Computed values

1. MnSe4Y2 [#227], V_Se^{×} center, simulation box of 28 atoms: r²SCAN+rVV10 (remark: doubtful: the moment doesn't fit the electron count, so bands are partly filled on this k-mesh) M_tot per cell 18.11 μB, maximum local spin moment 4.459 μB
2. As2CrMo [#26]: PBEsol+DMFT largest persistent d-electron local moment in the paramagnet 1.055 μB, largest instantaneous d-shell magnetic moment 2.255 μB, quasiparticle mass enhancement 1/Z 1.736